Simulation summary

AgCu3 [P4/mmm] by DFT-r2SCAN => density of electronic states g(E) within roughly 0.2 eV on either side of the Fermi level 0.279 states/eV per atom
ScMnGe [P4/nmm], (100) surface, 9.5 Å film by DFT (LDA) => density of electronic states g(E) within roughly 0.2 eV on either side of the Fermi level 1.012 states/eV per atom, spin polarization P close to the Fermi level -13.34 %, maximum local spin moment 2.394 Bohr magnetons
In2Au2Sn [P2_1/m], (010) surface plane, d_slab = 9.4 Å by r2SCAN+SOC (remark: doubtful) => density of electronic states g(E) within roughly 0.2 eV on either side of the Fermi level 0.468 states/eV per atom
La3Ni3Ge2 [Cmcm], (110) surface plane, d_slab = 7.8 Å by DFT-r2SCAN => density of electronic states g(E) within roughly 0.2 eV on either side of the Fermi level 0.665 states/eV per atom
SrCaPtAl [R3m], (11-20) surface plane, d_slab = 12.9 Å by DFT-r2SCAN => density of electronic states g(E) within roughly 0.2 eV on either side of the Fermi level 0.784 states/eV per atom
HfZr2Ti2N5 [Immm] by DFT-r2SCAN => density of electronic states g(E) within roughly 0.2 eV on either side of the Fermi level 0.403 states/eV per atom
Ir4Zn5 [I4/mmm] by r2SCAN+SOC => density of electronic states g(E) within roughly 0.2 eV on either side of the Fermi level 0.544 states/eV per atom
Ta2TiSiC4 [P3m1] by r2SCAN+SOC => density of electronic states g(E) within roughly 0.2 eV on either side of the Fermi level 0.405 states/eV per atom
PtAg3 [Pm-3m], (311) surface, 4.8 Å film by DFT-PBEsol (remark: doubtful) => density of electronic states g(E) within roughly 0.2 eV on either side of the Fermi level 0.345 states/eV per atom
Y2NiZn [P4/mmm], (110) surface plane, d_slab = 12.1 Å by HISS => density of electronic states g(E) within roughly 0.2 eV on either side of the Fermi level 0.555 states/eV per atom
SrIr4In6 [I-42m], (001) surface, 5.0 Å film by MS0 => density of electronic states g(E) within roughly 0.2 eV on either side of the Fermi level 1.083 states/eV per atom
MnCoGe [Pnma], (010) surface plane, d_slab = 5.6 Å by DFT-PBEsol (remark: doubtful) => density of electronic states g(E) within roughly 0.2 eV on either side of the Fermi level 0.844 states/eV per atom, spin polarization P close to the Fermi level -26.06 %
RhPdO2 [R-3m], (10-10) surface, 3.5 Å film by DFT-r2SCAN => density of electronic states g(E) within roughly 0.2 eV on either side of the Fermi level 0.938 states/eV per atom
Nb4AuAlC2 [P-6m2], (11-20) surface plane, d_slab = 7.8 Å by WC => density of electronic states g(E) within roughly 0.2 eV on either side of the Fermi level 0.625 states/eV per atom
La2SeSTe4 [Amm2], 2D form, 2L by MS0 => density of electronic states g(E) within roughly 0.2 eV on either side of the Fermi level 0.164 states/eV per atom
UOSe [P4/nmm] by PBEsol+SOC (remark: doubtful) => density of electronic states g(E) within roughly 0.2 eV on either side of the Fermi level 1.650 states/eV per atom
Ni2As [Fm-3m], (111) surface, 6.2 Å film by DFT-HSE06 => density of electronic states g(E) within roughly 0.2 eV on either side of the Fermi level 0.439 states/eV per atom
SmPt2Ge2 [P4/nmm] by DFT-PBEsol => density of electronic states g(E) within roughly 0.2 eV on either side of the Fermi level 2.418 states/eV per atom, spin polarization P close to the Fermi level 82.14 %, maximum local spin moment 5.574 Bohr magnetons
IrNi5 [C2/m] by DFT-r2SCAN => density of electronic states g(E) within roughly 0.2 eV on either side of the Fermi level 1.112 states/eV per atom, spin polarization P close to the Fermi level -69.11 %, maximum local spin moment 0.876 Bohr magnetons
CaYRh4Sn2 [P-6m2], (11-20) surface plane, d_slab = 6.7 Å by DFT-PBEsol => density of electronic states g(E) within roughly 0.2 eV on either side of the Fermi level 0.631 states/eV per atom
BaPtSi3 [I4mm], (100) surface plane, d_slab = 6.6 Å by DFT-HSE06 => density of electronic states g(E) within roughly 0.2 eV on either side of the Fermi level 0.435 states/eV per atom
PdAu2Al6 [Immm], (001) surface plane, d_slab = 19.0 Å by r2SCAN+rVV10 => density of electronic states g(E) within roughly 0.2 eV on either side of the Fermi level 0.401 states/eV per atom
Ti2NbC2N [I4mm], (110) surface, 13.0 Å film by DFT-r2SCAN => density of electronic states g(E) within roughly 0.2 eV on either side of the Fermi level 0.353 states/eV per atom
Ag5Al2 [I4/mmm] by SOGGA => density of electronic states g(E) within roughly 0.2 eV on either side of the Fermi level 0.261 states/eV per atom
AgCu2Al [P4mm] by DFT-HSE06 => density of electronic states g(E) within roughly 0.2 eV on either side of the Fermi level 0.213 states/eV per atom, avg. Fermi velocity vF 13.56 10⁵ m/s
ZrPtSi [P63mc], (10-10) surface, 14.6 Å film by HSE12s => density of electronic states g(E) within roughly 0.2 eV on either side of the Fermi level 0.329 states/eV per atom
TaCoNi [I4mm], (100) surface plane, d_slab = 7.8 Å by DFT-PBEsol => density of electronic states g(E) within roughly 0.2 eV on either side of the Fermi level 0.770 states/eV per atom, spin polarization P close to the Fermi level -19.86 %, maximum local spin moment 0.876 Bohr magnetons
Au6GeBi2 [P-3m1], (0001) surface plane, d_slab = 12.3 Å by MVS (remark: doubtful) => density of electronic states g(E) within roughly 0.2 eV on either side of the Fermi level 0.292 states/eV per atom
ZrTiN2 [P-3m1], (10-10) surface, 6.3 Å film by DFT-PBEsol (remark: doubtful) => density of electronic states g(E) within roughly 0.2 eV on either side of the Fermi level 0.508 states/eV per atom
SrPtCuAl5 [Imm2] by DFT-r2SCAN => density of electronic states g(E) within roughly 0.2 eV on either side of the Fermi level 0.255 states/eV per atom
ordered Ta0.6Nb0.4C [Immm], (010) surface plane, d_slab = 8.9 Å by r2SCAN+rVV10 => density of electronic states g(E) within roughly 0.2 eV on either side of the Fermi level 0.293 states/eV per atom
MgIn2 [Cm] by DFT-HSE06 => density of electronic states g(E) within roughly 0.2 eV on either side of the Fermi level 0.383 states/eV per atom